## a-Ti0.33Si0.67/Si (contact sample 2, dopant: Al_Si, plane 3, site 4, NN: 4 Si)
PET-MAD (a learned potential, unrelaxed) results
E_seg (bulk → site): -0.241 eV